WCl5 adsorbed on a full inhibitor layer of bis(dimethylamino)dimethylsilane (bound by SiMe2(NMe2)2 + H* → SiC4H12N* + C2H7N; 1.8 per nm²) on amorphous Al2O3 surface bearing 7.2 OH groups per nm² (1.11 nm² periodic slab model) was studied in rev-vdW-DF2//r2SCAN+rVV10 (remark: not checked against measurements; it binds more strongly between the inhibitors; one patch of a glass that a learned potential made; the slab has a lower form), where its adsorption energy of the intact molecule, negative when bound equals -0.80 eV. Tricarbonyl(2,3-dimethylbutadiene)ruthenium adsorbed on a full inhibitor layer of (dimethylamino)trimethylsilane (bound by SiMe3(NMe2) + H* → SiC3H9* + C2H7N; 2.8 per nm²), less one molecule per cell, on amorphous SiO2 surface bearing 4.1 OH groups per nm² (1.45 nm² periodic slab model) was studied in r2SCAN+rVV10 (remark: not checked against measurements; one patch of a glass that a learned potential made; the slab has a lower form), where its adsorption energy of the intact molecule, negative when bound equals -0.65 eV. Within r2SCAN+rVV10, tricarbonyl(trimethylenemethane)ruthenium adsorbed on a full inhibitor layer of ethanethiol (bound by EtSH → C2H5S* + ½ H2; 6.1 per nm²), less one molecule per cell, on bare (111) face of copper (1.48 nm² periodic slab model) (remark: not checked against measurements) is found to have an adsorption energy of the intact molecule, negative when bound of -0.52 eV. Within rev-vdW-DF2//r2SCAN+rVV10, RuO4 adsorbed on a full inhibitor layer of acetylacetone (enol) (bound by Hacac → C5H7O2* + ½ H2; 2.5 per nm²) on bare (0001) face of ruthenium (1.57 nm² periodic slab model) (remark: not checked against measurements; its electronic state is in doubt) is found to have an adsorption energy of the intact molecule, negative when bound of -1.41 eV. Within optB88-vdW//r2SCAN+rVV10, tetrakis(dimethylamido)hafnium adsorbed on a full inhibitor layer of aniline (bound by aniline + OH* → C6H6N* + H2O; 4.2 per nm²) on Cu2O(100) surface bearing 5.6 bridging OH groups per nm², representing the native oxide of copper (1.43 nm² periodic slab model) (remark: not checked against measurements) is found to have an adsorption energy of the intact molecule, negative when bound of -0.93 eV. Within rev-vdW-DF2//r2SCAN+rVV10, dichlorobis(cyclopentadienyl)hafnium adsorbed on TiN(111) covered by a complete O layer continuing the N sublattice, with H on one third of the O atoms (0.93 nm² periodic slab model) (remark: not checked against measurements) is found to have an adsorption energy of the intact molecule, negative when bound of -0.94 eV. Within HSE06-D3(BJ)//r2SCAN+rVV10, H2 adsorbed on a full inhibitor layer of butylphosphonic acid (bound by BuPO3H2 + OH* → PC4H10O3* + H2O; 3.3 per nm²) on amorphous HfO2 surface bearing 6.7 OH groups per nm² (1.19 nm² periodic slab model) (remark: r2SCAN+rVV10 missed its lab check on layers' densities and losses; one patch of a glass that a learned potential made) is found to have an adsorption energy of the intact molecule, negative when bound of -0.03 eV. Within r2SCAN+rVV10, MoO2Cl2 adsorbed on a full inhibitor layer of aniline (bound by aniline + OH* → C6H6N* + H2O; 4.3 per nm²) on amorphous InGaZnO4 surface bearing 6.9 OH groups per nm² (1.16 nm² periodic slab model) (remark: not checked against measurements; one patch of a glass that a learned potential made; the slab has a lower form) is found to have an adsorption energy of the intact molecule, negative when bound of -0.63 eV. Mo(C6H6)2 adsorbed on a full inhibitor layer of acetic acid (bound by AcOH + NH2* → C2H3O2* + NH3; 4.3 per nm²), less one molecule per cell, on amorphous Si3N4 with surface densities of 4.3 NH2 and 4.3 NH per nm² (1.16 nm² periodic slab model) was studied in HSE06-D3(BJ)//r2SCAN+rVV10 (remark: not checked against measurements; a structure isn't fully relaxed; one patch of a glass that a learned potential made; the slab has a lower form), where its adsorption energy of the intact molecule, negative when bound equals -0.86 eV. Within HSE06-D3(BJ)//r2SCAN+rVV10, tetrakis(dimethylamido)hafnium adsorbed on a full inhibitor layer of 3-hexyne (bound by hexyne + H* → C6H11*; 2.7 per nm²) on amorphous TiO2 surface bearing 4.1 OH groups per nm² (1.46 nm² periodic slab model) (remark: not checked against measurements; one patch of a glass that a learned potential made) is found to have an adsorption energy of the intact molecule, negative when bound of -0.68 eV. Within RPBE//r2SCAN+rVV10, H2O adsorbed on a full inhibitor layer of methanesulfonic acid (bound by MeSO3H → CH3SO3* + ½ H2; 6.1 per nm²) on bare (110) face of tungsten (1.48 nm² periodic slab model) (remark: r2SCAN+rVV10 missed its lab check on layers' densities and losses; includes a rearrangement of the surface) is found to have an adsorption energy of the intact molecule, negative when bound of -1.68 eV. MoCl5 adsorbed on a full inhibitor layer of aniline (bound by aniline → C6H6N* + ½ H2; 3.4 per nm²), less one molecule per cell, on bare WC(0001), ending in W (0.88 nm² periodic slab model) was studied in optB88-vdW//r2SCAN+rVV10 (remark: not checked against measurements), where its adsorption energy of the intact molecule, negative when bound equals -3.60 eV. Within optB88-vdW//r2SCAN+rVV10, MoO2Cl2 adsorbed on a full inhibitor layer of 3-hexyne (bound by hexyne → C6H9* + ½ H2; 3.4 per nm²) on bare (0001) face of cobalt (1.47 nm² periodic slab model) (remark: not checked against measurements) is found to have an adsorption energy of the intact molecule, negative when bound of -0.48 eV. Within optB88-vdW//r2SCAN+rVV10, Mo(CO)6 adsorbed on a full inhibitor layer of hexanethiol (bound by HexSH → C6H13* + S* + ½ H2; 2.6 per nm²) on bare Mo(110) (1.54 nm² cell) (remark: not checked against measurements) is found to have an adsorption energy of the intact molecule, negative when bound of -0.83 eV. Within HSE06-D3(BJ)//r2SCAN+rVV10, tricarbonyl(trimethylenemethane)ruthenium adsorbed on a full inhibitor layer of butylphosphonic acid (bound by BuPO3H2 + H* → PC4H10O3* + H2; 5.1 per nm²) on Si(100) (2×1) reconstructed surface with every dimer atom capped by one H (1.18 nm² periodic slab model) (remark: not checked against measurements) is found to have an adsorption energy of the intact molecule, negative when bound of -0.43 eV. Ethanol adsorbed on hydroxylated ZrO2(-111) in the monoclinic phase, with 4.5 bridging OH/nm² (1.33 nm² periodic slab model) was studied in rev-vdW-DF2//r2SCAN+rVV10 (remark: not checked against measurements; includes a rearrangement of the surface), where its adsorption energy of the intact molecule, negative when bound equals -1.24 eV. Mo(CO)6 adsorbed on 4H-SiC(0001) surface with one OH group bonded to each topmost Si (0.98 nm² periodic slab model) was studied in ωB97M-V//r2SCAN+rVV10 (remark: not checked against measurements; on the hexagonally stacked one of this polytype's two terraces), where its adsorption energy of the intact molecule, negative when bound equals -0.44 eV. Ethanol adsorbed on bare TiSi2(001) in the C54 phase (1.57 nm² periodic slab model) was studied in r2SCAN+rVV10 (remark: not checked against measurements; the slab has a lower form), where its adsorption energy of the intact molecule, negative when bound equals -1.24 eV. Within rev-vdW-DF2//r2SCAN+rVV10, tricarbonyl(trimethylenemethane)ruthenium adsorbed on a full inhibitor layer of (dimethylamino)trimethylsilane (bound by SiMe3(NMe2) + H* → SiC3H9* + C2H7N; 2.7 per nm²) on a-MoO3 with 4.1 OH/nm² (Mo native oxide model) (1.46 nm² periodic slab model) (remark: not checked against measurements; one patch of a glass that a learned potential made) is found to have an adsorption energy of the intact molecule, negative when bound of -0.42 eV. Within rev-vdW-DF2//r2SCAN+rVV10, dichlorobis(cyclopentadienyl)hafnium adsorbed on bare (111) face of platinum (1.07 nm² periodic slab model) (remark: this method missed its lab check on desorption; a lower, reacted state exists; its electronic state is in doubt) is found to have an adsorption energy of the intact molecule, negative when bound of -1.19 eV.